Computed values

ωB97M-V/SMD//B3LYP-D4 gives the first transition state in the aqueous cleavage of the Si-C bond of Si(OH)F2-CH2SiH3 (a cluster model of SiC or SiCO) by HF2⁻ (3 further explicit waters, etchant at 1 mol/L, associative path; at this point: Si-F forms and Si-O forms) a Wiberg index of the scissile Si–C bond to the leaving group of 0.73, an intrinsic atomic orbital (IAO) charge on the Si center of 1.85 e and an IAO atomic charge on the departing C atom of -1.12 e. ωB97M-V/SMD//B3LYP-D4 gives the second transition state in the aqueous cleavage of the Si-C bond of Si(OH)3-CH2SiH3 (a cluster model of SiC or SiCO) by F⁻ (1 further explicit water, etchant at 1 mol/L, associative path; at this point: Si-C breaks and H transfer) a Wiberg index of the scissile Si–C bond to the leaving group of 0.14, an intrinsic atomic orbital (IAO) charge on the Si center of 1.96 e and an IAO atomic charge on the departing C atom of -1.23 e. ωB97M-V/SMD//B3LYP-D4 gives the second transition state in the aqueous cleavage of the Si-C bond of Si(NH2)3-CH2SiH3 (a cluster model of SiCN) by acid hydrolysis with H3O⁺ (3 further explicit waters, etchant at 1 mol/L, associative path; at this point: Si-O forms and 2 H transfers) a Wiberg index of the scissile Si–C bond to the leaving group of 0.74, an intrinsic atomic orbital (IAO) charge on the Si center of 1.65 e, an IAO atomic charge on the departing C atom of -1.09 e and a WBI of the forming Si–O bond of 0.31. ωB97M-V/SMD//B3LYP-D4 gives the first transition state in the aqueous cleavage of the Si-C bond of SiF-CH2 at a corner of the cage Si4(CH2)6, whose other corners bear H (a cluster model of SiC) by OH⁻ (3 further explicit waters, etchant at 1 mol/L, associative path; at this point: Si-O forms) a Wiberg index of the scissile Si–C bond to the leaving group of 0.80, an intrinsic atomic orbital (IAO) charge on the Si center of 1.58 e, an IAO atomic charge on the departing C atom of -1.08 e and a WBI of the forming Si–O bond of 0.24. ωB97M-V/SMD//B3LYP-D4 gives the third transition state in the aqueous cleavage of the Si-C bond of SiF3-CH3 (a cluster model of a low-k organosilicate) by water (2 further explicit waters, in pure water, associative path; at this point: Si-C breaks and 2 H transfers) a Wiberg index of the scissile Si–C bond to the leaving group of 0.45, an intrinsic atomic orbital (IAO) charge on the Si center of 1.99 e and an IAO atomic charge on the departing C atom of -0.88 e. ωB97M-V/SMD//B3LYP-D4 gives the first intermediate in the aqueous cleavage of the Si-C bond of Si(NH2)3-CH2SiH3 (a cluster model of SiCN) by water (3 further explicit waters, in pure water, associative path; at this point: adduct) a Wiberg index of the scissile Si–C bond to the leaving group of 0.76, an intrinsic atomic orbital (IAO) charge on the Si center of 1.66 e, an IAO atomic charge on the departing C atom of -1.09 e and a Wiberg bond index (WBI) for the new Si-O bond of 0.58. ωB97M-V/SMD//B3LYP-D4 predicts that the second transition state in the aqueous cleavage of the Si-C bond of Si(OH)2F-CH2SiH3 (a cluster model of SiC or SiCO) by water (3 further explicit waters, in pure water, associative path; at this point: Si-C breaks and 3 H transfers) has a Wiberg index of the scissile Si–C bond to the leaving group of 0.37, an intrinsic atomic orbital (IAO) charge on the Si center of 1.90 e and an IAO atomic charge on the departing C atom of -1.14 e. ωB97M-V/SMD//B3LYP-D4 gives the transition state in the aqueous cleavage of the Si-C bond of Si(OSiH3)3-CH3 (a cluster model of a low-k organosilicate) by HF (3 further explicit waters, etchant at 1 mol/L, direct path with no adduct; at this point: Si-F forms, Si-C breaks and 4 H transfers) a Wiberg index of the scissile Si–C bond to the leaving group of 0.46, an intrinsic atomic orbital (IAO) charge on the Si center of 1.85 e, an IAO atomic charge on the departing C atom of -0.87 e and a WBI of the forming Si–F bond of 0.46. ωB97M-V/SMD//B3LYP-D4 gives the second transition state in the aqueous cleavage of the Si-C bond of Si(OH)F2-CH2SiH3 (a cluster model of SiC or SiCO) by HF2⁻ (3 further explicit waters, etchant at 1 mol/L, associative path; at this point: Si-O breaks and H transfer) a Wiberg index of the scissile Si–C bond to the leaving group of 0.78, an intrinsic atomic orbital (IAO) charge on the Si center of 1.89 e and an IAO atomic charge on the departing C atom of -1.10 e. ωB97M-V/SMD//B3LYP-D4 gives the second intermediate in the aqueous cleavage of the Si-C bond of SiF3-CH2SiH3 (a cluster model of SiC or SiCO) by F⁻ (3 further explicit waters, etchant at 1 mol/L, associative path; at this point: adduct) a Wiberg index of the scissile Si–C bond to the leaving group of 0.69, an intrinsic atomic orbital (IAO) charge on the Si center of 1.90 e, an IAO atomic charge on the departing C atom of -1.11 e and a Wiberg bond index (WBI) for the new Si-O bond of 0.33. ωB97M-V/SMD//B3LYP-D4 gives the first transition state in the aqueous cleavage of the Si-C bond of Si(CH2SiH3)F2-CH2SiH3 (a cluster model of SiC or SiCO) by acid hydrolysis with H3O⁺ (3 further explicit waters, etchant at 1 mol/L, direct path with no adduct; at this point: H transfer) a Wiberg index of the scissile Si–C bond to the leaving group of 0.61, an intrinsic atomic orbital (IAO) charge on the Si center of 1.92 e and an IAO atomic charge on the departing C atom of -1.10 e.